Simulation summary

Formula	Space group	Functional	Enthalpy of formation [eV atom⁻¹]
TiGeSi	Fdd2	DFT (PBEsol)	-0.57
Sn2GeSi	R3m	DFT (PBEsol)	0.08
L10 PtPd	P4/mmm	DFT (PBEsol)	-0.03
PtAg3Cu4	R3m	PET-OMat-S (machine-learned potential)	0.04